Calculated properties

| compound | space group | case | theory | remark | result |
|---|---|---|---|---|---|
| amorphous InGaZnO_x (In/Ga/Zn molar ratio 5/1/3) | - | O atom (neighbours Ga at 1.88 Å (which has 4 O), Zn at 1.89 Å (3 O), Zn at 1.93 Å (4 O); 2.51 Å from the defect) at an O vacancy holding one H (charge -1; as H on metal; the missing O was bonded to 2 In and 2 Zn; nearest metals In at 1.7 Å, In at 2.0 Å, Zn at 2.3 Å, Zn at 2.9 Å and Ga at 3.6 Å) | r2SCAN ΔSCF | not checked against measurements; a learned potential made the glass; it may ionize in a larger cell; metals trap two of the electrons, and in HSE06 such forms are almost never as stable as charge +1; without the cell's charged background, about 0.2 eV higher per unit of positive charge | ΔBE(O 1s) relative to the O mean in the defect-free film -0.23 eV |
| Pb/NiSi(010) (single adatom, clean surface, Pnma setting with b shortest) | - | - | transition-state theory on rev-vdW-DF2 with r2SCAN+rVV10's prefactor | the same calculation in r2SCAN+rVV10 missed its lab check on barriers; probably depends on the cell's size; the thin slab distorts; the surface is metastable, as it has a lower form | adatom hop rate per path along the second-easiest diffusion direction at 25 °C 240 s⁻¹; adatom hop rate per path along the second-easiest diffusion direction at 100 °C 23000 s⁻¹; adatom hop rate per path along the second-easiest diffusion direction at 250 °C 4e+06 s⁻¹; adatom hop rate per path along the second-easiest diffusion direction at 400 °C 7.1e+07 s⁻¹ |
| the product complex of the gas-phase silylation MoOF4 + SiHCl3 → MoO(SiCl3)F3 + HF | - | singlet | PBE0-D3(BJ)//ωB97X-D3(BJ) | not checked against measurements | relative enthalpy at 298 K (vs. separated reactants) 60.8 kJ mol⁻¹ |
| antipolar orthorhombic (Pbca) Hf0.5Zr0.5O2 with Zn on 3.12% of the cation sites and compensating vacancies on 1.56% of the O sites | - | clamped to the polar phase's (001) plane at -2% biaxial strain, in its own lowest orientation, one quasi-random Zr16Hf15ZnO63 cell | r2SCAN+rVV10 | not checked against measurements | energy difference from the polar Pca2_1 film, E − E_film(Pca2_1) -43.2 meV per formula unit |
| α-alumina | R-3c | substitutional rhenium on the aluminum site (Re_Al), total magnetic moment 2 μB for q = 0 and 1 μB for q = -1 | HISS | - | mass-weighted atomic displacement between the relaxed 0 and -1 charge states 1.22 amu^½ Å; largest shift in atomic position between the relaxed 0 and -1 charge states 0.09 Å |
| amorphous In-Ga-O with In:Ga = 1:1 | - | O atom (bonded to 2 In and 1 Ga; to 1 In and 2 Ga without the defect; 3.84 Å from the defect) at an O vacancy holding one H (charge -1; as H on metal; the missing O was bonded to 3 In and 1 Ga; nearest metals Ga at 1.9 Å, In at 2.4 Å, In at 2.6 Å, In at 2.7 Å and In at 3.1 Å) | DFT-r2SCAN | not checked against measurements; a learned potential made the glass; it may ionize in a larger cell; metals trap two of the electrons, and in HSE06 such forms are almost never as stable as charge +1; includes a lasting rearrangement of the glass; without the cell's charged background, about 0.2 eV higher per unit of positive charge; with the core hole its sign may differ | initial-state O 1s binding energy relative to the average for oxygen in the defect-free film -0.47 eV; initial-state contribution to the O 1s binding energy shift, referenced to the same atom with no defect present 0.01 eV |
| zirconium silicate | I41/amd | substitutional fluorine on the oxygen site next to a vacancy on the oxygen sublattice (F_O–V_O), charge 0, spin 1/2, about Cs symmetry, nucleus: Zr with 7 O at 2.08 to 2.29 Å and 1 F at 2.09 Å, 4.37 Å from the atom with the most spin | DD-PBE0 on HSE06 geometries | this charge is never the stable one | ∫(ρ↑ − ρ↓) dV over the atom's Voronoi cell 0.006 electrons |
| gaseous Al(NH2)3 | - | - | ωB97X-D3(BJ) | - | permanent electric dipole moment (μ) 0.00 D |
| AlN(10-10) surface with every topmost Al capped by one NH2 and every topmost N by one H | - | surface N atom (bonded to 2 H and Al, and to Mo of the adsorbate; 0.1 Å above the adsorbate-free surface's top heavy atom) beside intact adsorbed MoO2Cl2, adsorption density 1.08 nm⁻² | r2SCAN on r2SCAN+rVV10 geometries | - | N Bader charge (ground state) -1.56 e; final-state Bader charge of N, including the core-hole charge -1.42 e |
| bare h-La2O3(0001) | - | Cl atom (bonded to Mo) of intact adsorbed MoO2Cl2, adsorption density 0.83 nm⁻² | r2SCAN+rVV10 | - | bond distance R(Cl–Mo) 2.31 Å; height above the topmost non-hydrogen atom of the adsorbate-free surface 4.4 Å |
| monoclinic hafnium oxide | - | substitutional carbon on the oxygen site next to substitutional lanthanum on the hafnium site (C_O–La_Hf), charge +2, spin 1/2, on the O site with 3 Hf at a mean 2.08 Å, about C1 symmetry, nucleus: O with 4 Hf at 2.10 to 2.23 Å, 2.65 Å from the atom with the most spin | DFT-HSE06 | - | isotropic ¹⁷O hyperfine constant A_iso -10.8 MHz; anisotropic ¹⁷O hyperfine coupling constant b (A∥ = a + 2b) -2.92 MHz; ¹⁷O quadrupolar coupling constant CQ -1.00 MHz; EFG asymmetry (Vxx − Vyy)/Vzz 0.74; ∫(ρ↑ − ρ↓) dV over the atom's Voronoi cell 0.021 electrons; l = 0 projected spin population in the atom's PAW sphere 0.001 electrons |
| single silver adatom at the B-type step edge, with its triangular microfacet, on ruthenium (0001) | - | - | transition-state theory on RPBE with PBEsol's prefactor | the same calculation in r2SCAN+rVV10 missed its lab check on barriers; only a scale, as the barrier is under 3 kT | per-path rate constant for adatom hopping on the terrace at 25 °C 1.2e+11 s⁻¹; per-path rate constant for adatom hopping on the terrace at 100 °C 1.9e+11 s⁻¹; per-path rate constant for adatom hopping on the terrace at 250 °C 3.2e+11 s⁻¹; per-path rate constant for adatom hopping on the terrace at 400 °C 4.3e+11 s⁻¹ |
| Mg3CdTe4 (magnesium cadmium telluride) | P-43m | substitutional carbon on the magnesium site (C_Mg), alloy with an ordered atomic arrangement | r2SCAN+rVV10 with HSE06 band edges | such peaks were too low in GaN | PL peak position for radiative electron capture by the +1 charge state 1.36 eV |
| second transition state in the aqueous oxidation of the Si-Ge bond of Si(GeH3)(SiH3)(OH)-GeH3 (a cluster model of SiGe) by peracetic acid | - | 3 further explicit waters, etchant at 1 mol/L, multistep oxidation; at this point: Ge-O forms, Si-Ge breaks and O-O breaks | ωB97M-V/SMD//B3LYP-D4 | - | Wiberg bond index (WBI) for the Si-Ge bond to the departing group 0.77; IAO partial charge of the central Si 0.83 e; net atomic charge of the leaving Ge from IAO population analysis 0.17 e |
| reaction H2* + Cl* → HCl* + H* on Al-terminated Al3Ti(110) precovered with 11.4 Cl per nm² | - | 1.4 nm² of surface per periodic cell | r2SCAN+rVV10//rev-vdW-DF2 | not checked against measurements; the surface itself rearranges; an adsorbed state may be short-lived; the layer rearranges into a lower form than its reference; the layer has a lower arrangement that the search missed; may include a further rebuilding of the surface | reaction energy E_rxn, non-interacting separate adsorbates 0.17 eV |
| pentatitanium trisilicide | P63/mcm | V_Ti–B complex, the lowest of the inequivalent Ti sites, B next to 1 Si and 8 Ti, one Si atom moved from its own site to a site of Ti, including the vacancy's formation, B taken from α-rhombohedral B, removed Ti referred to the pure element | PBEsol on rescaled r2SCAN geometries | not checked against measurements; a site further from the vacancy may bind it more | heat of solution without zero-point correction 2.61 eV |
| the gas-phase dissociative electron attachment e⁻ + La(OAc)3 → La(OAc)2 + OAc⁻ | - | - | B2GP-PLYP-D3(BJ)//ωB97X-D3(BJ) | not checked against measurements | thermochemical threshold at 0 K 2.86 eV |
| reaction Sc(acac)3* → Sc(CH3C(O)CHC(CH2)O)(acac)2* + H* on Al/Sc-terminated Al3Sc(111) precovered with 3.4 C2H5 per nm² | - | 2.03 nm² cell, acac: acetylacetonate | RPBE//rev-vdW-DF2 | any barrier to entering the layer is left out | apparent activation barrier, referenced to the gas-phase reactant 4.18 eV |
| CH3CHI on I-precovered Ir(111) (4.8 I/nm²) | - | 1.03 nm² of surface per periodic cell | r2SCAN+rVV10//rev-vdW-DF2 | the same calculation in rev-vdW-DF2 missed its lab check on clean surfaces; an adsorbed state may be short-lived | ΔEf (vs. CH4(g), HI(g), H2(g)) 1.34 eV |
| aqueous [Ce(H2NSO3)(H2O)8]²⁺ | - | tricapped trigonal prismatic, doublet, ligand bound by 1 sulfuryl O; ligand, in any protonation state: sulfamate | ωB97M-V/SMD//B3LYP-D4 with 12 explicit outer waters | - | total intrinsic atomic orbital (IAO) charge on the outer waters 0.57 e |
| gaseous HfCl3(StBu) | - | name: (tert-butanethiolato)trichlorohafnium | G0W0@ωB97X-D3(BJ)//ωB97X-D3(BJ) | not checked against measurements | negative of the energy of occupied level 13 relative to vacuum, counted from the highest, degenerate levels grouped 15.8 eV; negative of the energy of occupied level 14 relative to vacuum, counted from the highest, degenerate levels grouped 16.0 eV; negative of the energy of occupied level 15 relative to vacuum, counted from the highest, degenerate levels grouped 18.3 eV; negative of the energy of occupied level 16 relative to vacuum, counted from the highest, degenerate levels grouped 21.5 eV; negative of the energy of occupied level 17 relative to vacuum, counted from the highest, degenerate levels grouped 22.9 eV; negative of the energy of occupied level 18 relative to vacuum, counted from the highest, degenerate levels grouped 24.6 eV |
| amorphous InGaZnO_x (In/Ga/Zn molar ratio 2/1/2) | - | In atom (bonded to 5 O at 2.02 to 2.42 Å), non-defective cell, melt-quench realization 7 | DFT-r2SCAN | such values missed their lab check, which had only other elements; a learned potential made the glass | C_Q(¹¹⁵In) 316 MHz; electric-field-gradient (EFG) asymmetry η 0.67 |
| α-quartz SiO2(0001) with 9.7 F per nm² | - | etch step (*O)SiF3 + CHF3(g) → *OCHF2 + SiF4(g) (CHF3 breaking the last Si-O back bond; once the site has reacted with 1 HF), 1.44 nm² cell | r2SCAN+rVV10 | - | interatomic distance between the newly bonded O and C atoms in the product 1.38 Å |
| reaction Al(CH3)2(Cp)* → Al(CH3)2* + (Cp)* on Al-terminated NiAl(100) | - | - | rev-vdW-DF2 | this method puts whole depositions too far uphill; an adsorbate's ring lies on the surface, and has nearly left its metal | reaction energy E_rxn, non-interacting separate adsorbates -0.59 eV |
| Re single atom on defective free-standing 1H-WSe2 monolayer with a four-atom vacancy (1 W + 3 neighbouring Se) cut from the upper side | - | - | rev-vdW-DF2 on r2SCAN+rVV10 geometries | the same calculation in r2SCAN+rVV10 missed its lab check | adsorption energy at the most stable site, relative to the isolated atom (positive = bound) 8.10 eV; energy change from an adatom on the pristine sheet to the most stable site -7.15 eV |
| a shorted capacitor of polar (Pca21) Hf0.5Zr0.5O2 (001) on Ti-ended TiN(111) and under Mo(110) | - | 8 cation planes thick, ordered alloy, rock-salt TiN and bcc Mo strained to fit the film, abrupt single-domain model, polarization counted from cubic fluorite | LDA on r2SCAN+rVV10 geometries | not checked against measurements; such voltages were far off in lab checks, mostly with the wrong sign | V_built-in (top-electrode minus bottom-electrode electron barrier, zero electric displacement) 0.78 V |
| AlH(N(CH3)2)2 adsorbed on Al-terminated Ni2Al3(10-11) | - | - | r2SCAN+rVV10//rev-vdW-DF2 | the same calculation in rev-vdW-DF2 missed its lab check | surface binding energy of the adsorbate, Eb (negative if bound) -3.44 eV; ΔEf [Al(s), CH4(g), NH3(g), H2(g) reference] 0.79 eV |
| substitutional chlorine impurity (Cl_O) in amorphous In-Ga-Zn-O of composition In:Ga:Zn = 1:4:1 | - | O site with d(O–Ga) = 1.82 Å, d(O–Zn) = 1.96 Å, d(O–In) = 2.08 Å in the defect-free cell | HSE06 (relaxed in HSE06) | a learned potential made the glass; not checked against measurements; one site in one model | Fermi level, counted upwards from the conduction band minimum, at which the ion takes two electrons and parts into a neutral O vacancy and a distant ion (charge +1) 0.17 eV |
| 4H-SiC (P63mc) with Zn on 1.56% of the Si sites (7.6×10²⁰ cm⁻³) | - | periodic array of neutral dopants, site beside 4 C (hexagonal), at the undoped r2SCAN lattice, site symmetry 3m, no spin-orbit coupling | HSE06 on r2SCAN geometries | not checked against measurements; another form is close in energy, and other methods may prefer it | ΔE on doping of the lowest split CBM level (minority spin) 0.052 eV; weight of the conduction band minimum (CBM) state in its lowest split level, minority spin 85 %; doping-induced conduction-band-edge shift ΔEc for the second-lowest split component (minority spin) 0.222 eV; minority-spin spectral weight of the second-lowest level of the split conduction band edge 8 % |
| single Al adatom at an Mg-substituted A-type step of Al(111), with every second edge atom replaced by Mg | - | - | r2SCAN+rVV10 | the adatom is metastable, as it's lower once it enters or rearranges the surface; the added element's arrangement is assumed | dNN(Al) at the step foot 2.67 Å; Hirshfeld local magnetic moment magnitude at the bottom of the step 0.00 μB |
| monoclinic ZrO2 | P21/c | N on O's site next to Si on Zr's site, charge 0, spin 1/2, on the O site with 4 Zr at a mean 2.21 Å, about C1 symmetry, nucleus: Zr with 6 O at 2.03 to 2.26 Å and 1 N at 2.46 Å, 2.46 Å from the atom with the most spin | DFT-HSE06 | this charge is never the stable one; the isotropic part is numerically unsure by about 3 MHz; the isotropic part lacks core polarization | isotropic ⁹¹Zr HFCC -3.83 MHz |
| a-InGaZnO4 (cooling rate 3 K/ps) | - | O atom (bonded to 1 In, 1 Ga and 1 Zn; 2.82 Å from the defect) at an O vacancy holding one H (charge -1; as H on metal; the missing O was bonded to 1 In, 1 Ga and 1 Zn; nearest metals Zn at 1.7 Å, In at 2.0 Å, Ga at 2.6 Å, Ga at 3.4 Å and Ga at 3.6 Å) | HSE06 on r2SCAN geometries | such values missed their lab check; a learned potential made the glass; metals trap two of the electrons, and in HSE06 such forms are almost never as stable as charge +1 | C_Q(¹⁷O) 4.06 MHz |